With GGA-PBEsol, we obtain for tetragonal Sr2Sc [I4/mmm, no. 139] a lowest Γ-point phonon frequency excluding acoustic modes (imaginary reported as negative) of 81.87 cm-1.

With MACE-MPA-0 (machine-learned potential), we obtain for hexagonal NaVCl3 [P63/mmc, no. 194] (remark: not the ground state) a lowest Γ-point phonon frequency excluding acoustic modes (imaginary reported as negative) of -91.58 cm-1.

With GGA-PBEsol, we obtain for MgGePAs [I212121] (on the lattice of MgSnPAs) a lowest Γ-point phonon frequency excluding acoustic modes (imaginary reported as negative) of 93.66 cm-1.

With HSE, we obtain for rhombohedral V2WB6 [R-3m, no. 166] a lowest Γ-point phonon frequency excluding acoustic modes (imaginary reported as negative) of 210.0 cm-1.

With AM05, we obtain for Li4HF3 [Pm-3m] a lowest Γ-point phonon frequency excluding acoustic modes (imaginary reported as negative) of 236.1 cm-1, an average electronic part of the relative permittivity of 2.345, a polarization-averaged long-wavelength refractive index of 1.531 and an optical anisotropy Δn (n_e − n_o) of 0.000.

Calculations on ScAl4N5 [I-4m2] (-1.5% uniaxial strain along [100]) with r²SCAN yield a lowest Γ-point phonon frequency excluding acoustic modes (imaginary reported as negative) of 138.7 cm-1, an orientation-averaged phonon thermal conductivity at room temperature of 102.3 W/(m·K), a lattice thermal conductivity κ_⊥ (normal to c) at room temperature of 132.4 W/(m·K) and an average κ_L at room temperature (isotopically pure) of 102.4 W/(m·K).

With PET-OMAD-S (machine-learned potential), we obtain for tetragonal BaCuZn3 [I4mm, no. 107] (remark: doubtful: it relaxed to a cell whose proportions differ from the given one's by over 8%) a lowest Γ-point phonon frequency excluding acoustic modes (imaginary reported as negative) of 63.92 cm-1.

With PET-OMat-S (machine-learned potential), we obtain for orthorhombic CdZn3SeTe3 [Pmm2, no. 25] a lowest Γ-point phonon frequency excluding acoustic modes (imaginary reported as negative) of 42.39 cm-1.